Calculated properties

SrHSeBr [C2/m] / optB86b-vdW / ΔH_f -1.28 eV/atom
MgBe₂P₂ [P3̄m1] / r²SCAN / optical permittivity ε_opt 8.63 / lowest Γ-point optical vibrational wavenumber 171 1/cm / highest Γ-point phonon frequency including LO–TO splitting 571 1/cm / lowest IR-active phonon frequency 203 1/cm / birefringence in the static limit 0.25
ReZn₆ [Fm3̄m] / r²SCAN / net magnetic moment μ 0.00 μB/atom
beta-SrCN₂ / HSE06 / calculated lowest direct bandgap 5.33 eV / D_calc 3.07 g/cm3 / signed distance to the hull of all other phases (positive above) -407 meV/atom
Cs₃CuGe₄ [Cmcm] / HSE06 / calculated lowest direct bandgap 0.61 eV
Ba₃Ti₃O₆(BO₃)₂ [P31m] / HSE06 / calculated lowest direct bandgap 4.61 eV
Na2BeCl4 [Pna21] / r²SCAN / static dielectric constant ε_0 7.1
LiHg2GaS4 [I-42m] / r²SCAN / volume 22.9 Å³/atom
ZrCuGeP [P4/nmm], wavelength: 633, thickness: 10 / r2SCAN, from the optical spectrum / conduction-electron plasma energy 2.96 eV
SbBr₂Cl [Cc] / PBE+D3 / ΔH_f -0.70 eV/atom
YbRu₂P₂ [I4/mmm] / r²SCAN / room-temperature resistivity 11.3 μΩ·cm
V₂MoO₈ [Cm] / HSE06 / calculated band gap 2.02 eV
SrB2O4 [C2/c] / r²SCAN / ΔH_f -2.91 eV/atom
demicheleite-(Br) (BiSBr) / r2SCAN+rVV10 with independent particles and r2SCAN+rVV10's gap, at long wavelengths / long-wavelength birefringence in the independent-particle approximation 0.274 / n(0) (IPA) 2.91
KVOBr₂ [P4/mmm] / r2SCAN+rVV10 / ΔH_f -1.80 eV/atom
Cs₂RbBiCl₆ [R3̄] / r2SCAN+rVV10 / D_calc 3.54 g/cm3 / signed distance to the hull of all other phases (positive above) 23 meV/atom / cohesive energy E_c 3.22 eV/atom